r2SCAN + Landauer transport predicts that the bcc Mo(110) / 9 atomic planes of O-terminated monoclinic MoO2(010) / bcc W(110) junction (listed from the bottom up, matched at 12:3:12 surface cells, strained by up to 3.8%, each crystal's close-packed rows turned from the last one's by 12° then 12°) (remark: this method missed its lab check on sharp joins of pure metals; an idealized interface; a layer is distorted or partly rebuilt; a lower structure may exist) has a specific resistance of one spin channel alone (spin up) of 10.1 fΩ m² and a specific resistance of one spin channel alone (spin down) of 9.25 fΩ m².

HSE06 on r2SCAN+rVV10 geometries gives the tetragonal polymorph of Hf0.5Zr0.5O2 (P42/nmc) with titanium replacing 6.25% of the host cations (clamped to the polar phase's (111) plane at -3% biaxial strain, in its own lowest orientation, one quasi-random Hf15Zr15Ti2O64 cell) (remark: not checked against measurements; the tetragonal cell is distorted, and is tetragonal only on average) a calculated band gap (counting any defect levels) of 4.7 eV.

ωB97M-V/SMD//B3LYP-D4 gives the first transition state in the aqueous oxidation of the Si-Ge bond of SiH(GeH3)(OH)-GeH3 (a cluster model of SiGe) by H2O2 (3 further explicit waters, etchant at 1 mol/L, multistep oxidation; at this point: Si-O forms and H transfer) a Si-Ge Wiberg bond order (bond to the leaving group) of 0.91, an intrinsic atomic orbital charge on the central Si of 0.81 e, an intrinsic atomic orbital charge on the leaving Ge of 0.16 e and a Si-O Wiberg bond order (forming bond) of 0.32.

r2SCAN ΔSCF on r2SCAN+rVV10 geometries predicts that an O atom (bonded to C, and to 2 Mo of the surface; one of 2 alike) of intact adsorbed CoCp(CO)2 on Mo(110) (clean surface) (coverage 0.89 per nm²) (remark: its lab check passed, but had no case like this) has a core-level O 1s binding energy (from the Fermi level, calibrated to one measured line) of 531.23 eV.

PBEsol on HSE06 geometries predicts that a magnesium–vacancy defect pair (Mg_Si–V_N) in β-Si3N4 (P63/m) (charge -2, spin 1/2, on the N site with 3 Si at a mean 1.73 Å, about Cs symmetry, nucleus: N with 2 Si at 1.66 Å and 1 Mg at 2.00 Å, 3.05 Å from the atom with the most spin) (remark: the sign means little, as η is near 1) has a quadrupole coupling eQVzz/h of ¹⁴N of -1.47 MHz.

HSE06 hybrid DFT predicts that a carbon–vacancy defect pair (C_O–V_O) in α-Al2O3 (R-3c) (charge -1, spin 1/2, about C1 symmetry, nucleus: O with 4 Al at 1.88 to 1.99 Å, 1.95 Å from the atom with the most spin) has an isotropic ¹⁷O hyperfine coupling a of -26.8 MHz, an axial ¹⁷O hyperfine coupling b (A∥ = a + 2b) of -3.66 MHz, a quadrupole coupling eQVzz/h of ¹⁷O of 2.74 MHz, a field-gradient asymmetry η of 0.78, a net spin on the atom (in its Voronoi cell) of 0.025 electrons and a net s spin on the atom (in its PAW sphere) of 0.003 electrons.

r2SCAN meta-GGA gives wurtzite GaN alloyed with In at 8.33% of the cation sites ((0001) film at -3% biaxial strain, one quasi-random Ga44In4N48 cell) (remark: not checked against measurements) an electromechanical coupling kt² of 0.5 %.

ωB97X-D3(BJ) predicts that gaseous AsHBr⁺ (singlet, cation of: bromohydridoarsenic) has a As-H distance of 1.525 Å, a As-Br distance of 2.191 Å and a Br-As-H angle of 95 degrees.

HSE06 on r2SCAN geometries predicts that a Zn atom (bonded to 5 O; 3.28 Å from the defect) at an O vacancy holding one H (charge +1; as H on metal; the missing O was bonded to 2 In and 2 Zn; nearest metals Zn at 1.9 Å, In at 2.1 Å, In at 2.5 Å, Zn at 3.0 Å and Ga at 3.4 Å) in amorphous oxide with a metal composition of In:Ga:Zn = 1:1:2 (remark: such values missed their lab check; a learned potential made the glass) has a quadrupole coupling C_Q of ⁶⁷Zn of -28.8 MHz.

r2SCAN meta-GGA gives wurtzite GaN with Ti on 18.8% of the cation sites and compensating vacancies on 6.25% of the cation sites (stress-free, one quasi-random Ga36Ti9N48 cell, uniform polarization reversal through the layered hexagonal structure) (remark: the same calculation in r2SCAN+rVV10 missed its lab check; real films switch at far lower fields) an intrinsic coercive field from the path's steepest slope (forward) of 30.6 MV/cm and an intrinsic coercive field from the path's steepest slope (backward) of 18.9 MV/cm.

ωB97M-V/SMD//B3LYP-D4 predicts that the aqueous cleavage of the Si-Si bond of SiH(OSiH3)2-SiH3 (a cluster model of silicon's native oxide) by HF2⁻ (3 further explicit waters, etchant at 1 mol/L, associative path) (remark: this method missed its lab check) has an electronic energy of the reactant complex relative to the separated reactants of -31.4 kJ/mol, an electronic energy of the first intermediate relative to the separated reactants (adduct) of -39.3 kJ/mol, an electronic energy of the second intermediate relative to the separated reactants (with the bond broken and a new group on the center) of -17.4 kJ/mol, an electronic energy of the third transition state relative to the separated reactants (2 H transfers) of -6.3 kJ/mol and an electronic energy of the product complex relative to the separated reactants of -196.3 kJ/mol.

r2SCAN+SOC gives RhTe (P63/mmc) (remark: not checked against measurements) a Fermi surface area summed over both spins of 27.9 Å⁻², a mean Fermi velocity of 6.42 ×10⁵ m/s and a density of states at the Fermi level of 0.608 states/(eV atom).

r2SCAN+rVV10 gives Sc,F-codoped t-HfO2 (P42/nmc) with 12.5% Sc on the cation sublattice and 6.25% F on the anion sublattice (stress-free, one quasi-random Hf28Sc4O60F4 cell) (remark: this method missed its lab check; the tetragonal cell is distorted, and is tetragonal only on average) an energy relative to the polar Pca21 phase of 51.8 meV per formula unit.

r2SCAN-D4/SMD//B3LYP-D4 with no outer waters predicts that [Pt(H2O)4]²⁺ + C2H8N2 = [Pt(C2H8N2)(H2O)2]²⁺ + 2 H2O (aqueous) (ligand, in any protonation state: ethylenediamine) (remark: the same calculation in ωB97M-V/SMD missed its lab check; the method's mean absolute error on like measurements is 8.8 log units) has a log10 of the binding constant at 25 °C of 37.3.

LAK on r2SCAN geometries gives an O atom (bonded to 3 In and 1 Ga; to 2 In and 1 Ga without the defect; 2.56 Å from the defect) at an O vacancy (charge +2; the missing O was bonded to 1 In and 2 Ga; nearest metals In at 2.0 Å, Ga at 2.6 Å, Ga at 2.7 Å, Zn at 3.1 Å and Zn at 3.3 Å) in amorphous oxide with a metal composition of In:Ga:Zn = 2:1:1 (remark: such values missed their lab check; a learned potential made the glass) a quadrupole coupling C_Q of ¹⁷O of 2.73 MHz.

transition-state theory with Eckart tunneling on ωB97M-V//ωB97X-D3(BJ) predicts that the gas-phase reaction Ru(chd)(CO)2 + Si(OH)(OSiH3)3 → RuH(OSi(OSiH3)3)(chd)(CO)2 (second reactant: a molecular model of a lone silanol; surface modeled: silica; chd: 1,3-cyclohexadiene) (remark: not checked against measurements; part of the path wasn't followed, so the barrier may be higher) has a log10 of the rate constant in cm³ molecule⁻¹ s⁻¹ (100 °C, high-pressure limit) of -25.5, a log10 of the rate constant in cm³ molecule⁻¹ s⁻¹ (200 °C, high-pressure limit) of -24.0, a log10 of the rate constant in cm³ molecule⁻¹ s⁻¹ (300 °C, high-pressure limit) of -22.9 and a log10 of the rate constant in cm³ molecule⁻¹ s⁻¹ (400 °C, high-pressure limit) of -22.1.